crystal  case  theory  remark  energy of reactive adsorption from the gas phase, negative for exothermic adsorption [eV]
N2O/Si(110):H, with each top-layer Si bonded to a single H  coverage 0.80 per nm², reacted: split into N2 (unbound) and O (on Si), 1 N-O bond opened  ωB97M-V//r²SCAN+rVV10  not checked against measurements; other products may be lower  -4.66
ZrCp(NMe2)3 adsorbed on dried amorphous SiO2, with strained, exposed Si and 1.4 free OH per nm²  coverage 0.69 per nm², reacted: split into ZrC9H17N2 (on O) and C2H6N (on Si), 1 Zr-N bond opened  HSE06-D3//r²SCAN+rVV10  the same calculation in r2SCAN+rVV10 missed its lab check; one small patch, and a learned potential made the glass; the surface is metastable, as it has a lower form; other products may be lower  -4.15
F2 adsorbed on Ru(0001) bearing a monolayer H overlayer in fcc hollows  coverage 0.99 per nm², reacted: split into HF (with H from the surface, unbound) and F (on Ru), 1 F-F bond opened  vdW-DF2  not checked against measurements  -5.50
HCl adsorbed on amorphous HfO2 with 6.7 F per nm²  coverage 0.84 per nm², reacted: split into Cl (on Hf) and H (on O), 1 Cl-H bond opened  rev-vdW-DF2//r²SCAN+rVV10  not checked against measurements; one small patch, and a learned potential made the glass; the surface is metastable, as it has a lower form; other products may be lower  -1.15
XeF2 on the chlorinated rutile TiO2(110) surface carrying 2.6 terminal and 2.6 bridging Cl atoms per nm²  coverage 0.87 per nm², reacted: split into Xe (unbound) and 2 × F (on Ti), 2 Xe-F bonds opened  rev-vdW-DF2//r²SCAN+rVV10  not checked against measurements; depends on the slab's thickness; other products may be lower  -3.41
NF3 adsorbed on amorphous Si3N4 (NH2: 4.3 nm⁻², NH: 4.3 nm⁻²)  coverage 0.86 per nm², reacted: split into N2 (with N from the surface, unbound), 2 × F (on Si) and HF (with H from the surface, unbound), 3 F-N bonds opened  ωB97M-V//r²SCAN+rVV10  not checked against measurements; one small patch, and a learned potential made the glass; the surface is metastable, as it has a lower form; other products may be lower  -8.82
RuCp2/Co(0001) (clean surface)  coverage 1.19 per nm², reacted: split into RuC10H9 (on Co) and H (on Co), 1 C-H bond opened  r²SCAN+rVV10  this method missed its lab check; other products may be lower  -1.49
Si(nPr)(OMe)3 adsorbed on bare W(110)  coverage 0.67 per nm², reacted: split into SiC5H13O2 (on W) and CH3O (on W), 1 Si-O bond opened  vdW-DF2  the same calculation in r2SCAN+rVV10 missed its lab check; other products may be lower  -1.63
EtCOOH adsorbed on Si0.5Ge0.5(100)-(2×1), with one H on each dimer atom  coverage 0.82 per nm², reacted: C3H7O2 (with H from the surface, on Si)  r²SCAN+rVV10  not checked against measurements; one random arrangement of the alloy; other products may be lower  -1.16
ZnMe2 adsorbed on bare Ge(100), with buckled dimers (p(2×2))  coverage 0.78 per nm², reacted: split into ZnCH3 (on Ge) and CH3 (on Ge), 1 Zn-C bond opened  HSE06-D3//r²SCAN+rVV10  the same calculation in r2SCAN+rVV10 missed its lab check; other products may be lower  -2.10
SiCl4 adsorbed on bare rutile SnO2(110)  coverage 0.78 per nm², reacted: split into SiCl3 (on O and Sn) and Cl (on Sn), 1 Si-Cl bond opened  ωB97M-V//r²SCAN+rVV10  not checked against measurements; depends on the slab's thickness; other products may be lower  -3.08
AlMe2Cl adsorbed on bare amorphous InGaZnO4  coverage 0.86 per nm², reacted: split into AlCH3Cl (on O) and CH3 (on O), 1 Al-C bond opened  r²SCAN+rVV10  not checked against measurements; one small patch, and a learned potential made the glass; counts from the monomer, though the vapour can be largely dimers; other products may be lower  -3.76
O3 on an initially clean (100) surface of TiN  coverage 0.86 per nm², reacted: split into 3 × O (on Ti), 2 O-O bonds opened  r²SCAN+rVV10  this method missed its lab check; other products may be lower  -10.73